Calculated properties

Compound & Space group & Case & Theory & Result \\
\hline
BeGaF5 & C2/c & - & r2SCAN+rVV10 & low-frequency dielectric constant 4.4 \\
Cs2SbF7 & Fm-3m, #225 & - & r²SCAN & electronic dielectric constant 2.56; lowest optical phonon frequency ω_opt(Γ) -34 cm⁻¹; maximum zone-center phonon frequency with LO-TO splitting 654 cm⁻¹ \\
Li3AlGeO5 & C2/c & - & r²SCAN & V/N 8.1 A^3/atom \\
NaSr2IO6 & P21/c, #14 & - & r²SCAN & V/N 13.6 A^3/atom \\
tin sulfide (SnS) & Pnma, #62 & - & derived from a calculation of effective masses (r2SCAN on HSE06+D3's structure, without spin-orbit coupling) & in-plane m*_h,min (r²SCAN) 0.17 m_e; r2SCAN in-plane hole effective mass anisotropy ratio (max/min) 1.4 \\
Ni2RuAl2 intermetallic & I4/mmm, #139 & - & r²SCAN & highest magnetic moment on any atom 0.42 μ_B; magnetisation μ_0M 0.16 T; magnitude of the spin polarization at the Fermi level 36 %; E(lowest non-FM order) − E(FM) 11.5 meV per magnetic atom \\
magnesium titanium boride (MgTiB4) & Immm, #71 & - & r²SCAN & V/N 9.0 A^3/atom \\
YBi(AsO4)2 & I-4m2, #119 & - & r²SCAN & effective mass of electrons 0.60 m_e \\
Cu2ZnGeS4 & Pc & - & r2SCAN+rVV10 & low-frequency dielectric constant 9.7 \\
CeInNSe2 & P4/nmm, #129 & - & r²SCAN & ΔE_f -1.27 eV/atom \\
ThOS & P4/nmm, #129 & - & r²SCAN & effective mass of electrons 0.52 m_e \\
calcium nickel boride (CaNi2B2) & I4/mmm, #139 & - & r2SCAN+rVV10 & ρ 4.89 g/cm3; energy above the lowest-energy combination of other phases 118 meV/atom; atomization energy per atom 5.22 eV/atom; total DOS at the Fermi energy 0.40 per eV per atom \\
CaNi3Zn2 intermetallic & P6/mmm, #191 & - & r²SCAN & ρ 6.60 g/cm3; energy above the lowest-energy combination of other phases -12 meV/atom; atomization energy per atom 3.42 eV/atom; total DOS at the Fermi energy 0.53 per eV per atom \\
BiSbO2I2 & Pmma, #51 & - & HSE06 & calculated smallest direct gap 2.48 eV \\
sodium niobium fluoride (NaNbF6) & Fm-3m, #225 & - & r2SCAN+rVV10 & ρ 2.67 g/cm3; atomization energy per atom 5.02 eV/atom \\
RuOs3Si4 & R3 & gap: HSE06, wavelength: 589, thickness: 500 & an independent-particle absorption spectrum (r2SCAN, shifted to HSE06's gap) & calculated optical absorption edge minus bandgap 0.08 eV; spread in the absorption edge across light polarizations 0.00 eV; linear absorption coefficient at a wavelength of 589 nm 20.91 per μm; photovoltaic efficiency limit for an absorber thickness of 500 nm 29.0 % \\